Ho3N2Se in P6_3/mmc, #194
functional: anisotropic Eliashberg theory in r2SCAN
superconducting transition temperature from anisotropic Eliashberg theory in r2SCAN, including any correction for spin-orbit coupling: 0.0 K